[DFT-PBEsol] Sc2CoSnGe (#12): computed VBM–CBM gap = 0.00 eV
[DFT-r2SCAN] AgCuPS4 (#82), (001)-plane biaxial strain: -0.75%: density of states within about 0.2 eV of the Fermi energy = 0.667 states/eV per atom, energy difference ΔE with respect to the unstrained lattice = 0.342 meV/atom, average of the two in-plane principal stresses (tension taken as positive) = -0.266 GPa
[DFT-PBEsol] ZrMoWO8 (#8), uniaxially strained by -1.5% along [010]: volume = 16.7 Å^3/atom
[MVS] Cs3K2AgSb2 (#166), (10-10) in-plane biaxial strain of -3.6%, no out-of-plane cell relaxation: computed VBM–CBM gap = 1.99 eV
[DFT-HSE06] zinc-blende MnTe, (111) in-plane biaxial strain of +1.5%, no out-of-plane cell relaxation: largest local spin magnetic moment μ_spin = 4.553 μB; vs measured: unstrained MnTe (NiAs type, P63/mmc): ordered moment = 5 μB (for Mn)
[DFT-r2SCAN] SnO2 (#14): wavenumber of the lowest-lying optical phonon at the Brillouin zone centre (negative if imaginary) = -135.1 cm^-1
[DFT-r2SCAN] Zr2CuAsP (P3m1), at 10 GPa: unit-cell edge length a = 3.809 Å, c = 12.88 Å, volumetric mass density = 7.219 g/cm^3, nearest-neighbor distance averaged over all atoms = 2.445 Å, shortest Cu nearest-neighbour distance = 2.200 Å, longest Cu bond length in the first coordination shell = 2.201 Å
[DFT-HSE06] RbPbRhF6 (F-43m), at 2 GPa: electron effective mass m* = 0.69 m_0
[LDA (VWN)] TiZnSn (#194): density of states within about 0.2 eV of the Fermi energy = 1.016 states/eV per atom, spin polarization ratio near the Fermi energy = 10.63 %, largest local spin magnetic moment μ_spin = 0.510 μB
[PBEsol+D3(BJ)] HgBiP (#160) (remark: doubtful: it includes the strain energy of another functional's geometry): E_f = 0.17 eV/atom
[SCAN+rVV10] BaSb (#225): computed VBM–CBM gap = 0.00 eV
[OFR2] GaMnIr2 (#123), spin-parallel state: density of states within about 0.4 eV of the Fermi energy = 0.398 states/eV per atom, largest local spin magnetic moment μ_spin = 3.481 μB
[DFT-HSE06] Mg6Zn3HgS2Te8 (Cm): volume = 30.3 Å^3/atom
[B1WC] LiZn2GaS4 (I-42m), -1.6% biaxial strain in the (100) plane: computed VBM–CBM gap = 3.58 eV
[DFT-PBEsol] Sr2FeAsO6 (I4/m), no spin: volume = 11.0 Å^3/atom
[SOGGA] Zr4Cu3 (I4/mmm): computed VBM–CBM gap = 0.00 eV
[LAK] ordered CdS0.2Se0.6Te0.2 (#107): computed VBM–CBM gap = 0.00 eV
[DFT-HSE06] Cu2HgSiS4 (I-42m), at 8 GPa: volume = 17.9 Å^3/atom
[DFT (LDA)] CuMnO2 (P-1), -1% biaxial strain in the (001) plane: magnetization M = 0.00 μB/atom
[MACE-MPA-0 (machine-learned potential)] La2IrO5 (#87), (100)-plane biaxial strain: +1.6%: energy difference ΔE with respect to the unstrained lattice = 3.875 meV/atom, average of the two in-plane principal stresses (tension taken as positive) = 2.509 GPa
[PET-OMat-S (machine-learned potential)] TiSn3Se8 (#164) (remark: doubtful: it includes the strain energy of another functional's geometry): E_f = -0.50 eV/atom
[HLE17] Sn2Te5 (#12): electron effective mass m* = 0.26 m_0
[DFT (LDA)] C10H10Br6IN2P (#12): volume = 14.2 Å^3/atom
[HSE06+BSE] rhombohedral LaGaO3 (#167): n at 589 nm including e–h interaction = 2.178